Compound	Symmetry	Functional	Shear modulus of elasticity [GPa]	Modulus of elasticity [GPa]
AgCdGaTe3	Cm	r2SCAN+rVV10	15	40
Cs8 H1 N21 O1	Pmm2	r2SCAN meta-GGA	5	14
Ba1 La1 N6 Re1 W1	R3	r2SCAN meta-GGA	33.7	93.1
Cu13Ta3Nb9O36	P1	r2SCAN meta-GGA	29	77
Al3 Gd4 O16 Ta2 Tl1	Pc	r2SCAN+rVV10	61	155
Ca15 O48 Ru2 Ti15	P1	r2SCAN meta-GGA	99	251
Tl4HfS4	P21/c	r2SCAN+rVV10	10	26
Re3TcC2	P-6m2	r2SCAN meta-GGA	247	616
Po3 Sb2	R-3m	r2SCAN+D4	20	51
Au2 Ca1 Tm1	Fm-3m	r2SCAN meta-GGA	28	77
Ca1 Pt1 Y1	Pnma	r2SCAN meta-GGA	18	48
Ba4Sr2Ti2V3O16	I4/mmm	r2SCAN meta-GGA	100	249